Simulation summary

We ran r2SCAN+rVV10 on a (10-11)-oriented surface of BaHf4S8 (No. 166) (terminated by 2 S over 2 Hf) and found that its work function is 5.10 eV.
When the neutral Fe vacancy in TaFeGe (No. 62) (Fe-rich) is calculated with r²SCAN, the defect formation energy is 0.84 eV.
We ran HSE on a (10-14)-oriented surface of SrZr4(AsO4)6 (No. 148) (terminated by O over Zr2O2, from the bulk band edges) and found that its electron affinity is 2.26 eV.
When a random alloy of MgxCu1−xO (x = 0.875) (No. 225) is calculated with r²SCAN, the volume is 9.3 Å³/atom.